Simulation summary

crystal  space group  functional  result
rubidium silver plutonium bromide (Rb$_{2}$AgPuBr$_{6}$)  P2$_{1}$/c  r2SCAN+U  plutonium site moment 4.81 μB
C$_{4}$H$_{4}$BrKN$_{2}$O$_{3}$  P2$_{1}$/c  r2SCAN+rVV10  average electron effective mass 7.20 m_e
Cr2XeF10  P-1  r2SCAN+U+rVV10 shifted to the HSE06 gap  n at 589 nm along the indicatrix axis 35° from the crystallographic c axis 1.64; index of refraction at 37° to the a-axis for a wavelength of 589 nm 1.69; index of refraction at 589 nm along a principal axis tilted 9° from b 1.84
cesium rubidium indium iodide (CsRbIn$_{2}$I$_{6}$)  R3  r2SCAN+rVV10  modulus of the rubidium nuclear quadrupole coupling e²Qq/h 3.88 MHz; Rb NQR frequency ν$_{NQR}$ (highest line) 1.94 MHz
strontium aluminum silicide (Sr$_{3}$Al$_{2}$Si$_{4}$)  C2/m  DFT-r2SCAN  ħω_p (intraband, unscreened) 3.81 eV; smallest principal Drude plasma energy ħω_p 2.45 eV; lowest volume plasmon energy E$_{p}$ 13.03 eV; solar absorptivity of the opaque material 53 %; visible light transmittance of a 10 nm film 50 %; hyperbolic window width 0.00 eV
Tl3ErBr6  C2  r2SCAN+rVV10  average electron effective mass 0.71 m_e
lanthanum yttrium hafnium nitride (LaY$_{2}$HfN$_{4}$)  P2/m  DFT-r2SCAN  ρ × λ (worst axis) 21.6 ×10⁻¹⁶ Ω m²
calcium gallium fluoride (Ca$_{2}$GaF$_{7}$)  Pnma  DFT-r2SCAN  energy separation between the two highest valence bands 0.00 eV
cesium potassium indium bromide (Cs$_{3}$KIn$_{2}$Br$_{6}$)  C2/m  r2SCAN+rVV10  average volume per atom 39 A^3/atom
scandium indium iridium oxide (Sc$_{2}$InIrO$_{8}$)  Cmmm  DFT-r2SCAN  formation energy -2.1 eV atom⁻¹
Sr$_{5}$Cu$_{2}$ intermetallic  C2/c  DFT-r2SCAN  average volume per atom 39 A^3/atom
CaAg$_{6}$Ga$_{6}$ intermetallic  Immm  DFT-r2SCAN  hyperbolic window width 0.00 eV; mean imaginary part of the interband dielectric function from 800 to 2500 nm 65